DFT results

## cobalt(II) selenide (CoSe), Te substituting for Se in a sheet, substituted fraction x = 1/18
HSE06 results
remark: doubtful: the cells may differ in a second way, such as a distortion that only some of them made, so their differences needn't come from the stated change
E_vac − EF: 4.59 eV

## Cs₂Pd₃S₄ in Fmmm, No. 69, (110) face, t_film = 8.1 Å
GGA-PBEsol results
remark: doubtful: a missing or small moment may come from starting with too little spin, or none
E_vac − EF: 4.26 eV

## TeAsCl, neutral As-on-Te antisite in a sheet, 36-atom simulation cell
HSE06 results
remark: doubtful
E_vac − EF: 7.13 eV

## Ti₅Sb₃, (101)-cut slab, ~7 Å thick, outermost Ti replaced by Zr
LDA results
E_vac − EF: 3.57 eV

## NbIr, (101)-cut slab, ~9 Å thick, outermost Nb replaced by Mn
HSE06 results
E_vac − EF: 4.33 eV

## Ti₄NbGe₃ in I4/mcm, No. 140, (100) face, t_film = 10.0 Å
r²SCAN results
E_vac − EF: 4.20 eV

## Ag3Cu in P4/mmm, (110) surface, 8.0 Å film
GGA-PBEsol results
remark: doubtful
E_vac − EF: 4.35 eV

## Nb5Ge in Cmmm, (010) surface, 20.3 Å film
GGA-PBEsol results
E_vac − EF: 4.89 eV